monoclinic VNi$_2$Cu$_3$O$_6$ [C2/m] / r2SCAN / shear modulus G 50 GPa / E-modulus 135 GPa
hexagonal GeSi [P6$_3$mc] / r2SCAN / shear modulus G 64 GPa / E-modulus 153 GPa